TlAlO$_{2}$ (space group R32), Mg substituting for Al ($\mathrm{Mg_{Al}}$) by the study of a defect (r2SCAN, against HSE06's band edges, with one trapped carrier's self-interaction removed) → defect's formation energy in mid-gap, under the growth that favours it 0.63 eV
CaCdO$_{2}$ (space group I4$_{1}$/amd), O-site vacancy ($\mathrm{V_{O}}$) by the study of a defect (r2SCAN, against HSE06's band edges) → defect's formation energy in mid-gap, under the growth that favours it 0.93 eV